Computed values

With r2SCAN, we obtain for Ba3MgSb2O9 (P-3m1) a u_rms,∥c(Ba, 298 K) of 0.071 Å, an rms thermal displacement of Ba atoms normal to the c axis at 298 K of 0.071 Å, a u_rms,∥c(Mg, 298 K) of 0.074 Å, an rms thermal displacement of Mg atoms normal to the c axis at 298 K of 0.073 Å, a u_rms,∥c(Sb, 298 K) of 0.050 Å and an rms thermal displacement of Sb atoms normal to the c axis at 298 K of 0.052 Å.